Computed values

GaAl3P3Sb (space group R3m) | DFT (PBEsol) | Debye temperature (elastic): 409.6 K
SnSTe (space group I212121), -2% uniaxial strain along [100] | hybrid DFT (HSE06) | longest Te–X distance (X = first-shell neighbor): 2.743 Å | average transverse strain: 0.402 %
L21 AlPd₂Zr, +2% biaxial strain parallel to (001) | v2-sregTM | calculated bandgap: 0.00 eV [experiment: unstrained AlPd2Zr (Heusler, Fm-3m): band gap 0 eV (a metal, no gap)]
Ni₂LaGe₂ (space group I4/mmm, tetragonal) | hybrid DFT (HSE06) (remark: without LO-TO splitting) | ω_max(Γ): 233 cm^-1
Zn₂Cd₃Te₅ (space group R3m, rhombohedral), under uniaxial strain of -1.5% in the [11-20] direction | DFT (r2SCAN) (remark: without LO-TO splitting) | ω_max(Γ): 186 cm^-1
In3Al3PN5 (space group P3m1) | MACE-MPA-0 (machine-learned potential) | cell volume per atom: 14.2 A^3/atom
In₂Zn₃O₆ (space group R3m, rhombohedral), -1.5% biaxial strain parallel to (0001) | DFT (PBEsol) | calculated min. direct gap: 0.522 eV [experiment: unstrained In2Zn3O6 (lamellar, wurtzite-type ZnO slabs interspersed with InO3 lamella, R-3m): band gap 2.6 eV]
AlKRbF₅ (space group Pmmm, orthorhombic), +1.5% [010]/[100] shear strain | DFT (r2SCAN) | softest optical mode frequency at q = 0 (negative if unstable): 73.87 cm^-1 | average ε∞: 1.838 | isotropically averaged refractive index n(λ → ∞): 1.356